First-principles data

tetragonal AgCd2GaSe4 [I-42m, #121], hydrogen interstitial defect, defect formation energy minimized over growth conditions by r2SCAN+rVV10 with HSE06 band edges (remark: further charges may be stable) => defect formation enthalpy with the Fermi energy at midgap 1.31 eV
hexagonal BiTa7O19 [P-6c2, #188], substitutional lead on the bismuth site, defect formation energy minimized over growth conditions by r2SCAN with HSE06 band edges (remark: further charges may be stable) => defect formation enthalpy with the Fermi energy at midgap 0.08 eV
Ag3AuSe2 [I4132], Sm on Ag's site, in the growth that favours it most by r2SCAN with HSE06 band edges (remark: further charges may be stable) => defect formation enthalpy with the Fermi energy at midgap 1.21 eV
8H-carborundum, carbon vacancy, 2b site (1/3, 2/3, 0.22), under the growth conditions most favorable for the defect by r2SCAN with HSE06 band edges => defect formation enthalpy with the Fermi energy at midgap 3.40 eV
KY3F10 [Fm-3m], interstitial Y, in the growth that favours it most by r2SCAN with HSE06 band edges => defect formation enthalpy with the Fermi energy at midgap -3.22 eV
monoclinic Cu2CdGeTeSe3 [Cm, #8], selenium vacancy, 4b (0.35 0.27 0.22), allowed μi giving the lowest defect E_form by r2SCAN+rVV10 with HSE06 band edges (remark: further charges may be stable) => defect formation enthalpy with the Fermi energy at midgap 1.71 eV
tetragonal ordered MgSe0.2S0.8 [I4/mmm, #139], substitutional aluminum on the magnesium site, 4e position (0, 0, 0.2), grown under conditions most conducive to this defect by r2SCAN with HSE06 band edges (remark: further charges may be stable) => defect formation enthalpy with the Fermi energy at midgap 0.04 eV
BiAl2Se4 [P4/nnc], I on Se's site, in the growth that favours it most by r2SCAN+rVV10 with HSE06 band edges => defect formation enthalpy with the Fermi energy at midgap 1.01 eV
Ca4LaO(BO3)3 [Cm], interstitial O, in the growth that favours it most by r2SCAN with HSE06 band edges => defect formation enthalpy with the Fermi energy at midgap 0.56 eV
Ag2GaAlTe4 [I-4], Si on Al's site, in the growth that favours it most by r2SCAN+rVV10 with HSE06 band edges (remark: further charges may be stable) => defect formation enthalpy with the Fermi energy at midgap 0.70 eV
cubic ordered InAs0.75P0.25 [P-43m, #215], substitutional oxygen on the arsenic site, defect formation energy minimized over growth conditions by r2SCAN+rVV10 with HSE06 band edges => defect formation enthalpy with the Fermi energy at midgap 1.48 eV
orthorhombic strontium imide [Pnma, #62], substitutional yttrium on the strontium site, defect formation energy minimized over growth conditions by r2SCAN with HSE06 band edges (remark: further charges may be stable) => defect formation enthalpy with the Fermi energy at midgap 0.68 eV